Calculated properties

DFT-r2SCAN run on Si2B3O4N3 (P1), no spin finished: volume = 11.3 Å³/atom
PBEsol, for the best-conducting or the mean polarisation run on Sr2ThS3 (C2/m), wavelength: 633, thickness: 200 (remark: above a zero of ε1 at 1.88 eV that is too damped to count) finished: energy of the lowest plasmon for the best-conducting or the mean polarisation = 12.10 eV
DFT-r2SCAN run on Ca3Zn3W2O12 (#230) finished: formation energy = -2.54 eV/atom
r2SCAN+rVV10 run on Tl2SnSb2S6 (#147) finished: density = 5.43 g/cm³, energy above competing phases = 19 meV/atom, cohesive energy = 3.36 eV/atom
DFT-r2SCAN run on NaVO3 (#161) finished: density = 3.78 g/cm³, energy above competing phases = 64 meV/atom, cohesive energy = 5.29 eV/atom; vs measured: NaVO3 (β, metamunirite, Pnma): density = 2.877 g/cm³ (synthetic, specific gravity)
r2SCAN+rVV10 run on CsBa2HfS4Cl (#140) finished: density = 4.59 g/cm³, energy above competing phases = 38 meV/atom, cohesive energy = 5.08 eV/atom
DFT-r2SCAN run on ScMoC2 (#176) finished: volume = 11.1 Å³/atom
DFT-r2SCAN run on CeCoPt4Si (#123) finished: net magnetic moment = 0.00 μB/atom
DD-r2SCANH with spin-orbit coupling run on CaLu2Te2Br4 (#12) finished: excess of the least direct gap over the band gap by DD-r2SCANH = 0.13 eV
DFT-r2SCAN run on CsCl-type LaCd finished: calculated band gap = 0.00 eV
r2SCAN, of the electrons alone run on FeTeSe (#31) finished: refractive index = 4.361, birefringence = 0.542
a calculation of masses (PBEsol's bands fitted to HSE06's, with spin-orbit coupling) run on InGa2AsP2 (#44), carriers: holes finished: assured complexity factor of the holes in HSE06 = 1.5, least vertical distance from the holes' band to the next, near its edge, in HSE06 = 0.11 eV